Calculated properties

At the RPBE ΔSCF on r2SCAN+rVV10 geometries level, a Si atom (in C3H7Si; bonded to C, and to 4 Mo of the surface) of reacted Si(nPr)Cl3 (split into C3H7Si (on Mo) and 3 × Cl (on Mo)) on clean Mo(110) surface (at a coverage of 0.89/nm²) (remark: not checked against measurements; other products may be lower) shows a core-level Si 2p3/2 binding-energy shift (relative to Si bonded to C and 3 Cl in gaseous Si(nPr)Cl3, after adding the adsorbate-free surface's work function) of -5.59 eV. At the r2SCAN with semicore states level, an O atom (bonded to 2 Ga and 2 Zn at 1.84 to 2.17 Å) in amorphous phase of In-Ga-Zn-O with 4:2:3 cation stoichiometry (pristine, quenched model 1) (remark: such values missed their lab check; a learned potential made the glass) shows a quadrupole coupling C_Q of ¹⁷O of -2.58 MHz. At the r2SCAN with HSE06 band edges level, Gd replacing C in 3C-SiC (at the chemical-potential limit giving the lowest formation energy, Δμ(Gd) = -1.19 eV, Δμ(C) = 0 eV (elemental references)) (remark: not converged with the cell's size; the defect may not keep this charge in a larger cell; an unsure finite-size correction; the guest's 4f shell is frozen; not checked against measurements) shows a formation energy with Fermi level at valence band top (charge +5) of 7.58 eV. According to r2SCAN meta-GGA, wurtzite AlN with 16.7% La on the cation sublattice (stress-free, single Al40La8N48 special quasirandom structure, lowest-barrier path found without constraints for polarization reversal in 48 formula units) (remark: not checked against measurements) has a switching barrier of 40.4 meV per formula unit. According to scalar-relativistic CCSD(T), the Zn–Y pair (neutral atoms, isolated) (lowest-energy state found, zero impact parameter, as a function of c.m. collision energy) (remark: not checked against measurements; less sure, as one determinant describes the pair poorly) has a distance of closest approach (at 1 eV) of 2.359 Å and a distance of closest approach (at 10 eV) of 1.673 Å. At the r2SCAN meta-GGA level, a Zn atom (bonded to 3 O; to 4 O without the defect; 2.27 Å from the defect) at an O vacancy (charge 0; the missing O was bonded to 3 In and 1 Zn; nearest metals In at 1.7 Å, In at 2.1 Å, Zn at 2.3 Å, In at 2.4 Å and Zn at 3.3 Å) in amorphous In-Ga-Zn oxide (In:Ga:Zn = 4:1:1) (remark: not checked against measurements; a learned potential made the glass; it may ionize in a larger cell; with the core hole its sign may differ) shows an initial-state Zn 1s binding-energy shift (relative to its element's mean in the defect-free film) of 0.40 eV and an initial-state Zn 1s binding-energy shift (relative to the same atom without the defect) of 0.79 eV. At the PBEsol + dilute-defect thermodynamics level, a Mo monovacancy in Al5Mo [R-3c] (remark: not checked against measurements) shows an effective formation energy at low temperature (stoichiometric crystal) of 1.26 eV. At the scalar-relativistic Hartree-Fock level, the Cr–Kr pair (neutral atoms, isolated) (lowest-energy state found, zero impact parameter, as a function of c.m. collision energy) (remark: not checked against measurements) shows a distance of closest approach (at 1000 eV) of 0.565 Å and a distance of closest approach (at 3000 eV) of 0.3904 Å. According to PBE0-D3(BJ)//ωB97X-D3(BJ), the gas-phase dissociative electron attachment e⁻ + TaF5 → TaF4 + F⁻ (remark: not checked against measurements) has a thermochemical threshold energy at 0 K of 2.66 eV. At the HSE06-D3//r2SCAN+rVV10 level, AlMe3 adsorbed on Ge(100)-(2×1), with one OH and one H on each dimer, and every OH on the same side of the row (coverage 0.78 per nm², intact) (remark: not checked against measurements; at best metastable, as a reacted form is lower in r2SCAN+rVV10) shows an adsorption energy (against half a free Al2Me6 molecule) of -1.00 eV. According to LAK on r2SCAN geometries, an O atom (bonded to 2 In and 1 Zn; 2.82 Å from the defect) at an O vacancy holding two H (charge +2; as one H on metal and a hydroxyl; the missing O was bonded to 1 In, 1 Ga and 1 Zn; nearest metals Ga at 1.6 Å, Zn at 2.0 Å, Zn at 3.0 Å, In at 3.0 Å and In at 3.6 Å) in low-density a-InGaZnO4 (ρ = 5.24 g/cm³) (remark: such values missed their lab check; a learned potential made the glass; the sign means little, as η is near 1) has a quadrupole coupling C_Q of ¹⁷O of 5.13 MHz. At the CCSD(T)//ωB97X-D3(BJ) level, the gas-phase dissociative ionization e⁻ + Re(O)H → ReH⁺ + O + 2 e⁻ (remark: not checked against measurements; a large triples correction; includes a large, rough spin-orbit shift; a ground state's spin is unsure) shows a thermochemical threshold energy at 0 K of 13.72 eV.